DFT results

YAlSi₂ (P-3m1, No. 164), (10-11) face, 16.9 Å film by DFT-PBEsol => density of states N(E) averaged over approximately E_F ± 0.2 eV 0.364 states/eV per atom
LaNbPO (P4/nmm, No. 129), (100) face, 10.0 Å film by DFT-PBEsol => density of states N(E) averaged over approximately E_F ± 0.2 eV 0.548 states/eV per atom
TiTa2W4 (C2/m), (001) surface, 21.3 Å film by DFT-PBEsol => density of states N(E) averaged over approximately E_F ± 0.2 eV 0.760 states/eV per atom
Zr2InN (Cmcm), (001) surface, 6.9 Å film by DFT-PBEsol => density of states N(E) averaged over approximately E_F ± 0.2 eV 0.714 states/eV per atom
ordered Zr₁.₅Ti₀.₅MoN₃ (C2/m, No. 12), (110) face, 8.9 Å film by r2SCAN+D3(BJ) => density of states N(E) averaged over approximately E_F ± 0.2 eV 0.307 states/eV per atom
Ta₂VMo₃ (P4/mmm, No. 123) by DFT-PBEsol => density of states N(E) averaged over approximately E_F ± 0.2 eV 0.677 states/eV per atom, Hill shear modulus 73.46 GPa, Young's modulus E in the Hill approximation 200.3 GPa, c11 397.1 GPa, c12 162.5 GPa, c13 168.2 GPa
Sc₂FePt, film with its surfaces parallel to the (110) planes, about 11 Å thick, with Ru for the outermost Fe by DFT-PBEsol (remark: doubtful) => density of states N(E) averaged over approximately E_F ± 0.2 eV 0.744 states/eV per atom
ordered W₀.₅Mo₀.₅ (Amm2, No. 38), (010) face, 4.4 Å film by DFT-HSE06 (remark: doubtful) => density of states N(E) averaged over approximately E_F ± 0.2 eV 0.629 states/eV per atom
Zr₃Al₂ (P4₂/mnm, No. 136), (100) face, 7.6 Å film by DFT (LDA) => density of states N(E) averaged over approximately E_F ± 0.2 eV 1.311 states/eV per atom
Au₃In₄Bi₃ (P3m1, No. 156) by DFT-PBEsol (remark: doubtful) => density of states N(E) averaged over approximately E_F ± 0.2 eV 0.382 states/eV per atom
La₃NTeSe (P2₁/m, No. 11), (010) face, 6.3 Å film by DFT-r2SCAN => density of states N(E) averaged over approximately E_F ± 0.2 eV 0.743 states/eV per atom
Bi2CuO4 (I4/mmm), (100) surface, 9.8 Å film by DFT-r2SCAN => density of states N(E) averaged over approximately E_F ± 0.2 eV 0.157 states/eV per atom
Hf₂CSb (P6₃/mmc, No. 194), (11-20) face, 5.1 Å film by r2SCAN+SOC => density of states N(E) averaged over approximately E_F ± 0.2 eV 0.451 states/eV per atom
CoNi₅ (P4/mmm, No. 123) by DFT-r2SCAN => density of states N(E) averaged over approximately E_F ± 0.2 eV 1.071 states/eV per atom, near-E_F spin polarization -72.60 %, highest spin moment of any atom 1.974 Bohr magnetons
ordered In₀.₅Al₀.₅P₀.₅Sb₀.₅ (P2₁/m, No. 11) by HSE12+SOC => density of states N(E) averaged over approximately E_F ± 0.2 eV 0.229 states/eV per atom
Hf4AlC2Te (P-6m2), (11-20) surface, 5.0 Å film by DFT-PBEsol => density of states N(E) averaged over approximately E_F ± 0.2 eV 0.691 states/eV per atom
Cu₂Sb₂S₅ (C2/m, No. 12) by HSE06+D3(BJ) => density of states N(E) averaged over approximately E_F ± 0.2 eV 0.440 states/eV per atom
WCo₃ (Pmmn, No. 59), (100) face, 6.1 Å film by DFT-PBEsol => density of states N(E) averaged over approximately E_F ± 0.2 eV 0.974 states/eV per atom, near-E_F spin polarization -49.22 %, highest spin moment of any atom 0.974 Bohr magnetons
WRu₃CoSi₅ (P4mm, No. 99) by r2SCAN+rVV10 => density of states N(E) averaged over approximately E_F ± 0.2 eV 0.452 states/eV per atom
LaRuIn (P-62m), (10-10) surface, 12.9 Å film by DFT-r2SCAN => density of states N(E) averaged over approximately E_F ± 0.2 eV 0.539 states/eV per atom
HfCoSi₃ (Cmmm, No. 65), (100) face, 3.8 Å film by DFT-HSE06 => density of states N(E) averaged over approximately E_F ± 0.2 eV 0.586 states/eV per atom
TaRhNiCu (I-4m2) by DFT (LDA) => density of states N(E) averaged over approximately E_F ± 0.2 eV 0.458 states/eV per atom, Fermi-surface average of v_F 4.631 10⁵ m/s
MgLaRhSi2 (I-4m2), (100) surface, 4.1 Å film by vdW-DF-cx => density of states N(E) averaged over approximately E_F ± 0.2 eV 0.673 states/eV per atom
MgYSc (P4/nmm, No. 129) by optB88-vdW => density of states N(E) averaged over approximately E_F ± 0.2 eV 1.211 states/eV per atom
NbCo₆Al₅ (Cmmm, No. 65), (010) face, 18.3 Å film by DFT-HSE06 => density of states N(E) averaged over approximately E_F ± 0.2 eV 0.308 states/eV per atom, near-E_F spin polarization 9.95 %, highest spin moment of any atom 1.436 Bohr magnetons
W₅RuIr₄ (P4/mmm, No. 123), (101) face, 10.9 Å film by DFT-HSE06 => density of states N(E) averaged over approximately E_F ± 0.2 eV 0.569 states/eV per atom
ScAgGa (P-62m, No. 189), (10-10) face, 12.8 Å film by r2SCAN+D3(BJ) (remark: doubtful) => density of states N(E) averaged over approximately E_F ± 0.2 eV 0.559 states/eV per atom
VMoRu (P4/nmm, No. 129), (100) face, 7.5 Å film by BEEF-vdW => density of states N(E) averaged over approximately E_F ± 0.2 eV 0.994 states/eV per atom
Pt2Cu (Cmcm) by WC => density of states N(E) averaged over approximately E_F ± 0.2 eV 0.981 states/eV per atom
CaRh₂GaGe (P4/nmm, No. 129), (100) face, 8.3 Å film by DFT (LDA) => density of states N(E) averaged over approximately E_F ± 0.2 eV 0.467 states/eV per atom
BaMg₃ (Fm-3m, No. 225), (110) face, 11.0 Å film by vdW-DF-cx => density of states N(E) averaged over approximately E_F ± 0.2 eV 0.752 states/eV per atom
BaNi2Ge (R-3m), (11-20) surface, 8.2 Å film by DFT-PBEsol (remark: doubtful) => density of states N(E) averaged over approximately E_F ± 0.2 eV 0.816 states/eV per atom